Calculated properties

1. Cu4GeTe5 in R-3m, no. 166: DFT (PBEsol) second-order elastic constant C44 44.91 GPa, ν_VRH 0.332, isotropic aggregate V_P 3.943 km s⁻¹, S-wave velocity of the polycrystalline material 1.979 km s⁻¹, θ_D from elastic constants 241.1 K
2. Zr3Bi2As in Cmcm: DFT-LDA (remark: doubtful: it includes the strain energy of another functional's geometry) ΔE_f -0.70 eV atom⁻¹
3. Zr5Zn2C3 in R-3m: PET-MAD-S 1.6 (machine-learned potential) second-order elastic constant C44 46.11 GPa, ν_VRH 0.262, isotropic aggregate V_P 5.847 km s⁻¹, S-wave velocity of the polycrystalline material 3.321 km s⁻¹, θ_D from elastic constants 435.3 K
4. Ti4MnCu3 in P4/mmm, no. 123: DFT-LDA (remark: doubtful) ΔE_f -0.15 eV atom⁻¹
5. Ba2VO4 in I4/mmm, no. 139: DFT (PBEsol) lowest optical phonon frequency at Γ (imaginary shown as negative) 101.0 1/cm
6. ScHf2As in Cmcm, no. 63: OFR2 ΔE_f -0.68 eV atom⁻¹
7. Ni3Ge4 in R-3m, no. 166: MACE-MPA-0 (machine-learned potential) volume per atom 14.9 Å^3/atom
8. ZrCu2Sn in P63/mmc, -1.2% biaxial strain in the (0001) plane: HSE06 hybrid DFT near-Fermi-level density of states (DOS, window half-width ≈ 0.2 eV) 0.114 states/eV per atom